An O atom (bonded to 4 In; 3.67 Å from the defect) at interstitial H (charge +1; as a hydroxyl; nearest metals Ga at 2.3 Å, Zn at 2.5 Å, Ga at 2.7 Å, In at 2.7 Å and Ga at 3.0 Å) in amorphous In-Ga-Zn oxide (In:Ga:Zn = 3:2:1) was studied in DFT (r2SCAN) (remark: not checked against measurements; a learned potential made the glass; without the cell's charged background, about 0.2 eV higher per unit of positive charge; with the core hole its sign may differ), where its initial-state ΔBE(O 1s) vs. the O mean in the defect-free film equals -0.68 eV and its initial-state O 1s core-level binding energy shift relative to the same atom in the defect-free structure equals -0.08 eV.
Within r²SCAN+rVV10, the reaction Si-O + HCl → Si-Cl + H-O of one molecule with one Si-O bond in SiO2 (amorphous, densified) (lowest obtained in a survey of bonds of the same type) (remark: barely checked against measurements; the glass is a bond-switching model; probably about 0.2 eV too low, to judge by coupled cluster on molecules; a higher saddle may lie on the way) is found to have an energy of the transition state with respect to the separated reactants (free molecule and glass) of 0.62 eV.
Within TASK on r²SCAN geometries, sulfur-doped AlAs (F-43m) with a dopant concentration of 6.8×10²⁰ atoms/cm³ (3.12% of the arsenic replaced) (neutral dopants on a regular lattice, r2SCAN cell of the dopant-free crystal, SOC off) (remark: not checked against measurements) is found to have a doped-to-undoped band velocity ratio at the Fermi surface, corrected for supercell band folding of 0.99, an unfolded-band spectral weight at kF of 94 %, a S character of the band at the Fermi surface of 3.7 % and a pre-doping band weight on the replaced atom at EF of 1.4 %.
Vacancy-mediated migration of Si in OsAl (Pm-3m) (on the Al sublattice, in a pair with one Al vacancy) was studied in optB86b-vdW on r²SCAN geometries (remark: not checked against measurements; an upper bound; activation energies built on it missed their lab check), where its 3D migration barrier equals 3.45 eV and its peak energy of the highest impurity–vacancy exchange step, measured from the most strongly bound impurity–vacancy pair equals 3.00 eV.